r2SCAN+rVV10 run on Cs2S2O5 [P21/m, No. 11] finished: magnetic moment = 0.0 μB per atom
r2SCAN+rVV10 run on RbTlCr2O8 [C2/m] finished: magnetic moment = 0.0 μB per atom